{"formula": "CF₂C(O)CCO/Cu(111)", "xc": "RPBE//rev-vdW-DF2", "remark": "the same calculation in rev-vdW-DF2 missed its lab check", "reaction energy of formation from gaseous H₂O, CH₄, HF and H₂ [eV]": 10.43}
{"formula": "nitrogen-on-oxygen substitutional defect in amorphous indium-gallium-zinc oxide (In:Ga:Zn molar ratio of 4:1:1)", "case": "at an O site originally bonded to Zn at 2.02 Å, In at 2.16 Å, In at 2.16 Å, In at 2.39 Å, Fermi level at the conduction band minimum, against ½N2 and ½O2", "xc": "HISS", "remark": "a learned potential made the glass; not checked against measurements, and a related check on crystals missed; one site in one model", "formation energy in charge state +1 [eV]": 6.08, "formation energy in charge state -1 [eV]": 3.89}
{"formula": "CH₃O adsorbed on Ir(111) with an Cl precoverage of 7.8 nm⁻²", "case": "1.03 nm² cell", "xc": "r2SCAN+rVV10//rev-vdW-DF2", "remark": "the same calculation in rev-vdW-DF2 missed its lab check on clean surfaces; the layer rearranges into a higher form than its reference, and a lower one may exist; the search may have missed a lower arrangement of the layer", "formation energy taking CH₄(g), H₂O(g) and H₂(g) as reference states [eV]": 1.83, "adsorption energy penalty vs. the clean surface (positive = weaker binding) [eV]": 0.74}
{"formula": "SiH₃SiH₂ adsorbed on Mo(110) with an F precoverage of 10.7 nm⁻²", "case": "1.12 nm² cell", "xc": "optB88-vdW//rev-vdW-DF2", "remark": "the same calculation in rev-vdW-DF2 missed its lab check on clean surfaces; the layer rearranges into a higher form than its reference, and a lower one may exist; the layer has a lower arrangement that the search missed", "formation energy referenced to gas-phase SiH₄ and H₂ [eV]": -1.76, "adsorption energy penalty vs. the clean surface (positive = weaker binding) [eV]": 0.34}
{"formula": "cyclo-C(CH₃)(O)CHCHCHCH adsorption structure on Pt(111)", "xc": "r2SCAN+rVV10//rev-vdW-DF2", "remark": "the same calculation in rev-vdW-DF2 missed its lab check", "formation energy taking CH₄(g), H₂O(g) and H₂(g) as reference states [eV]": 6.03}
{"formula": "near-interfacial O_i defect in a SiO₂/Si₃N₄ stack", "case": "2.9 Å into the amorphous Si3N4 from interface 1, bonded to 2 Si at charge +1, bonded to 2 Si at charge -2, Fermi level at the VBM of amorphous Si3N4, against O2 molecules", "xc": "HISS", "remark": "one site in one model; includes a wider rearrangement of the stack; not checked against measurements", "defect formation energy in charge state +1 [eV]": -4.54, "defect formation energy in charge state 0 [eV]": -3.66}
{"formula": "Ni(CO)₃ on Al/Ni-terminated NiAl(110)", "xc": "rev-vdW-DF2", "remark": "this method missed its lab check", "E_form using solid Ni and CH₄, H₂O and H₂ gases as references [eV]": 4.53}
{"formula": "Al(N(CH3)2)(acac) adsorbed on Al-terminated θ-CuAl2(001)", "case": "acac: acetylacetonate", "xc": "optB88-vdW//rev-vdW-DF2", "remark": "the same calculation in rev-vdW-DF2 missed its lab check", "energy of formation from Al(s), CH₄(g), H₂O(g), NH₃(g) and H₂(g) [eV]": 2.62}
{"formula": "CH₃CCCCH₂ on the Ru/Si-terminated CsCl-type RuSi(110) surface", "xc": "optB88-vdW//rev-vdW-DF2", "remark": "the same calculation in rev-vdW-DF2 missed its lab check", "formation energy referenced to gas-phase CH₄ and H₂ [eV]": 6.16}
{"formula": "fluorine-on-oxygen substitutional defect in amorphous indium-gallium-zinc oxide (In:Ga:Zn molar ratio of 2:1:1)", "case": "mean over sites, Fermi level at the conduction band minimum, against ½F2 and ½O2", "xc": "DD-PBE0", "remark": "a learned potential made the glass; not checked against measurements; some sites trap no further electrons", "formation energy in charge state +1 [eV]": -0.51}
{"formula": "oxygen vacancy (V_O) in amorphous indium zinc oxide with In:Zn = 5:1", "case": "mean over 3 sites with 3 In + 1 Zn around the O site, Fermi level at the conduction band minimum, against ½O2", "xc": "HSE", "remark": "a learned potential made the glass; not checked against measurements", "formation energy in charge state +2 [eV]": 1.66}
{"formula": "Ir(cyclo[CH2CH2CHCHCH2CHCHCH])(EtCp) adsorbed on Al/Ir-terminated IrAl(110)", "xc": "optB88-vdW//rev-vdW-DF2", "remark": "the same calculation in rev-vdW-DF2 missed its lab check", "E_f [reference phases: Ir(s), CH₄(g), H₂(g)] [eV]": 13.68}
{"formula": "CH₃NH adsorbed at the (011) face of IrSi with Si termination (axis convention b < a < c)", "xc": "r2SCAN+rVV10//rev-vdW-DF2", "remark": "the same calculation in rev-vdW-DF2 missed its lab check", "formation energy taking CH₄(g), NH₃(g) and H₂(g) as reference states [eV]": -0.11}
{"formula": "P2 on Ni/Si-terminated NiSi(111)", "xc": "r2SCAN+rVV10//rev-vdW-DF2", "remark": "the same calculation in rev-vdW-DF2 missed its lab check", "formation energy referenced to gas-phase PH₃ and H₂ [eV]": -1.87}
{"formula": "atomic O adsorbed on Ru(10-15) precovered with 14.8 O per nm²", "case": "1.35 nm² cell", "xc": "r2SCAN+rVV10//rev-vdW-DF2", "remark": "the same calculation in rev-vdW-DF2 missed its lab check on clean surfaces; the layer rearranges into a higher form than its reference, and a lower one may exist; the search may have missed a lower arrangement of the layer", "formation energy referenced to gas-phase H₂O and H₂ [eV]": 1.83, "adsorption energy penalty vs. the clean surface (positive = weaker binding) [eV]": 2.66}
{"formula": "interstitial O in amorphous In-Ga-Zn-O with an In:Ga:Zn atomic ratio of 1:3:2", "case": "at a site where it rests at charge 0 as a peroxide ion, with O bonded to Ga at 1.87 Å, Zn at 2.13 Å, In at 2.46 Å, and O bonded to In at 2.18 Å, In at 2.26 Å, Fermi level at the conduction band minimum, against ½O2", "xc": "r²SCAN", "remark": "a learned potential made the glass; not checked against measurements, and a related check on crystals missed; one site in one model", "formation energy in charge state 0 [eV]": 0.61, "formation energy in charge state -2 [eV]": -1.31}
{"formula": "interstitial H near the interface of amorphous HfO2 on amorphous In3GaZn2O8", "case": "6.3 Å into the amorphous In3GaZn2O8 from interface 1, bonded to 1 O at charge +1, bonded to 2 In at charge -1, Fermi level at the VBM of amorphous In3GaZn2O8, against H2 molecules", "xc": "r²SCAN", "remark": "one site in one model; not checked against measurements", "defect formation energy in charge state +1 [eV]": -1.80, "defect formation energy in charge state 0 [eV]": 2.07}
{"formula": "interstitial O₂ molecule in 5:1:6 amorphous In-Ga-Zn oxide (ratio In:Ga:Zn)", "case": "at a site beside a void where it rests at charge 0 as a triplet O2 molecule, with O bonded to Zn at 2.33 Å, and O bonded to In at 2.56 Å, Fermi level at the conduction band minimum, against O2 gas", "xc": "HISS", "remark": "a learned potential made the glass; not checked against measurements, and a related check on crystals missed; without dispersion; one site in one model; includes a lasting rearrangement of the glass", "formation energy in charge state -1 [eV]": 0.34}
{"formula": "CHCHC adsorbed on Si-terminated TaSi2(10-12)", "xc": "RPBE//rev-vdW-DF2", "remark": "the same calculation in rev-vdW-DF2 missed its lab check; the surface itself rearranges", "formation energy referenced to gas-phase CH₄ and H₂ [eV]": 3.65}
{"formula": "interstitial H near the a-HfO₂/a-Al₂O₃ interface", "case": "1.9 Å into the amorphous Al2O3 from interface 2, bonded to 1 O at charge +1, bonded to 2 Hf at charge -1, Fermi level at the VBM of amorphous HfO2, against H2 molecules", "xc": "HSE", "remark": "one site in one model; its depth differs with its charge; not checked against measurements", "defect formation energy in charge state -1 [eV]": 4.17}
{"formula": "Cl_O in low-density a-InGaZnO₄ (4.75 g/cm³)", "case": "at an O site originally bonded to Ga at 1.88 Å, In at 2.10 Å, In at 2.22 Å, Zn at 2.48 Å, Fermi level at the conduction band minimum, against ½Cl2 and ½O2", "xc": "DD-PBE0", "remark": "a learned potential made the glass; not checked against measurements; one site in one model; may include the glass's own relaxation", "formation energy in charge state +1 [eV]": 2.49}
{"formula": "self-trapped holes (a peroxide at charge +2) in amorphous In-Zn oxide (In:Zn = 2:1)", "case": "on atoms within a few Å of an O site at the top of the valence band, originally bonded to Zn at 1.90 Å, Zn at 1.91 Å, Zn at 1.98 Å, Zn at 2.11 Å, Fermi level at the conduction band minimum, against the perfect film", "xc": "HISS", "remark": "a learned potential made the glass; not checked against measurements, and a related check on crystals missed; one site in one model", "formation energy in charge state +2 [eV]": 3.43}
{"formula": "N on O's site in amorphous Ga-Zn oxide (Ga:Zn = 1:2)", "case": "at an O site originally bonded to Ga at 1.86 Å, Ga at 1.87 Å, Zn at 2.00 Å, Fermi level at the conduction band minimum, against ½N2 and ½O2", "xc": "HSE", "remark": "a learned potential made the glass; not checked against measurements, and a related check on crystals missed; a single hole may be bound too weakly; one site in one model", "formation energy in charge state 0 [eV]": 4.51}
{"formula": "fluorine interstitial in a-In₂O₃", "case": "at a site where it rests at charge -1 as a fluoride ion, with F bonded to In at 2.29 Å, In at 2.31 Å, In at 2.35 Å, Fermi level at the conduction band minimum, against ½F2", "xc": "HSE", "remark": "a learned potential made the glass; not checked against measurements; one site in one model", "formation energy in charge state -1 [eV]": -2.85}
{"formula": "Ta((CH3)3CN)(N(CH3)2) adsorbed on N-terminated ε-TaN(10-11)", "xc": "rev-vdW-DF2", "remark": "this method missed its lab check", "E_form using solid Ta and CH₄, NH₃ and H₂ gases as references [eV]": 1.59}
{"formula": "HfH on Hf/N-terminated HfN(100)", "xc": "optB88-vdW//rev-vdW-DF2", "remark": "the same calculation in rev-vdW-DF2 missed its lab check", "formation energy referenced to solid hafnium and H₂ gas [eV]": 1.11}
{"formula": "interstitial O in amorphous In-Zn oxide (In:Zn = 1:1)", "case": "at a site where it rests at charge 0 as a peroxide ion, with O bonded to In at 2.16 Å, In at 2.16 Å, and O bonded to Zn at 2.01 Å, In at 2.23 Å, Fermi level at the conduction band minimum, against ½O2", "xc": "HSE", "remark": "a learned potential made the glass; not checked against measurements, and a related check on crystals missed; a single hole may be bound too weakly; one site in one model", "formation energy in charge state -1 [eV]": 0.81}
{"formula": "an interstitial N2 molecule in amorphous In-Ga-Zn oxide (In:Ga:Zn = 1:2:1)", "case": "at a site beside a void where it rests at charge 0 as an N2 molecule, with N bonded to no metal, and N bonded to no metal, Fermi level at the conduction band minimum, against N2 gas", "xc": "HSE", "remark": "a learned potential made the glass; not checked against measurements; without dispersion; one site in one model; includes a lasting rearrangement of the glass", "formation energy in charge state 0 [eV]": 1.41}
{"formula": "CNC(CH₃)(O)NC/Ni(111)", "xc": "rev-vdW-DF2", "remark": "this method missed its lab check", "reaction energy of formation from gaseous CH₄, NH₃, H₂O and H₂ [eV]": 6.29}
{"formula": "Cl dopant at the O site of amorphous In-Ga-O with cation ratio In:Ga = 2:1", "case": "at an O site originally bonded to Ga at 1.90 Å, In at 2.14 Å, In at 2.20 Å, In at 2.43 Å, Fermi level at the conduction band minimum, against ½Cl2 and ½O2", "xc": "HSE06 (relaxed in HSE06)", "remark": "a learned potential made the glass; not checked against measurements; one site in one model", "formation energy in charge state +1 [eV]": 2.40}
{"formula": "Mo(NH2)F6 adsorbed on Mo/N-terminated β-Mo2N(001)", "xc": "RPBE//rev-vdW-DF2", "remark": "the same calculation in rev-vdW-DF2 missed its lab check", "E_form using solid Mo and HF, NH₃ and H₂ gases as references [eV]": -3.87}
{"formula": "NH₂ adsorbed on Rh(111) with an N precoverage of 6.0 nm⁻²", "case": "1.01 nm² cell", "xc": "RPBE//rev-vdW-DF2", "remark": "the same calculation in rev-vdW-DF2 missed its lab check on clean surfaces; the layer has a lower arrangement that the search missed", "formation energy referenced to gas-phase NH₃ and H₂ [eV]": 0.24, "adsorption energy penalty vs. the clean surface (positive = weaker binding) [eV]": 0.16}